Computed values

With optB88-vdW//rev-vdW-DF2, we obtain for the reaction HI* → H* + I* on Rh(111) precovered with 1.3 hfac per nm² (1.57 nm² cell, hfac: hexafluoroacetylacetonate) (remark: not checked against measurements) a reaction energy (each species adsorbed separately) of -1.74 eV.